Na2CuAs (Cmcm, no. 63); DFT-r2SCAN; K0: 34 GPa
Sr2P2O7 (C2/m, no. 12); DFT-PBEsol; CBM effective mass: 0.49 m_e
BiTeSe4 (P-1, no. 2), two-dimensional (2D) nanosheet, N = 2 layers; rVV10; nearest-neighbor distance averaged over all atoms: 2.863 angstrom
K2PbCr2O8 (R-3m, no. 166), neutral lead interstitial, 26-atom supercell; DFT-r2SCAN; theoretical widest band gap in the vicinity of the Fermi level: 0.636 eV; theoretical E_gap (HOMO-LUMO): 0.026 eV
(11-20)-oriented Li2SrSe2 surface (P-3m1, no. 164), slab thickness = 8.6 Å; HSE12s; theoretical smallest direct gap: 3.528 eV
Ga2AlAs2Sb (Imm2, no. 44); SevenNet-0+D3(BJ) (machine-learned potential); K0: 59 GPa
TaMo7N8 (Cm, no. 8), neutral molybdenum vacancy (site 3 of 5), 32-atom supercell; HISS; electronic density of states near the Fermi level (within about 0.4 eV): 0.294 states/eV per atom
(101)-oriented TaNb4Ga3 surface (I4/mcm, no. 140), slab thickness = 6.8 Å; DFT-HSE06 (remark: doubtful: the average over energy may be far from the value at the Fermi level itself, and can even change the other way); electronic density of states near the Fermi level (within about 0.2 eV): 0.586 states/eV per atom
(100)-oriented Ni7Ge2Si surface (I4/mmm, no. 139), slab thickness = 5.4 Å; DFT-r2SCAN; electronic density of states near the Fermi level (within about 0.2 eV): 0.604 states/eV per atom
Ni6AuCu2Sn3 (I4/mmm, no. 139); r2SCAN-L; electronic density of states near the Fermi level (within about 0.4 eV): 0.559 states/eV per atom
(100)-oriented AgSnBi surface (I4mm, no. 107), slab thickness = 8.4 Å; DFT-HSE06 (remark: doubtful); electronic density of states near the Fermi level (within about 0.2 eV): 0.385 states/eV per atom
MnCoPd3Ni3 (P4mm, no. 99); PBEsol+DMFT; maximum PM-phase persistent d-shell moment: 3.768 μB; max. d-shell μ_inst: 3.895 μB
(11-20)-oriented GaAl4AsSb4 surface (R3m, no. 160), slab thickness = 4.3 Å; HISS (remark: doubtful: it includes the strain energy of another functional's geometry); surface energy: 0.53 J m-2
Pt2S2SeTe (P2/m, no. 10), neutral platinum vacancy (next to 4 S and 2 Se), 24-atom supercell; DFT-HSE06; electronic density of states near the Fermi level (within about 0.4 eV): 0.305 states/eV per atom
Zr3SSe5 (P3m1, no. 156), niobium-on-zirconium substitution (site 1 of 3), 1 out of 12; HSE06+D3(BJ) (remark: doubtful: it includes the strain energy of another functional's geometry); ΔE_sub: 2.60 eV
(11-20)-oriented Hf3NbAl2C2 surface (P3m1, no. 156), slab thickness = 8.0 Å; DFT-PBEsol; electronic density of states near the Fermi level (within about 0.2 eV): 0.624 states/eV per atom